Computed values

NiO (nickel monoxide) in R-3m | PBE | net magnetization 0.0 Bohr magnetons per atom
In2Ga5P7 in R3m, +4.5% uniaxial strain along [1-100] | PET-OMAD-S+D3(BJ) (machine-learned potential) | ΔE vs. the undeformed cell 13.85 meV/atom | uniaxial normal stress (compression negative) 4.734 GPa